Computed values

Task: estimate the PET-OMat-S (machine-learned potential) result for the (010) surface of CdZn4S2Te3 in Cm (4.2 Å film).
Answer: surface energy 0.18 J/m2